Simulation summary

Crystal, Space group, System, Method, κL along a in a single 100 nm grain [W/m·K], Lattice thermal conductivity along the b axis within a single 100 nm grain [W/m·K], Lattice thermal conductivity along the c axis within a single 100 nm grain [W/m·K]
Sm3CuSiS7, No. 173, T/K = 300, r²SCAN, 1.4, 1.4, 2.1
calcium magnesium cobalt oxide CaMg14CoO16, No. 123, T/K = 600, r2SCAN+U, 6.2, 6.2, 6.5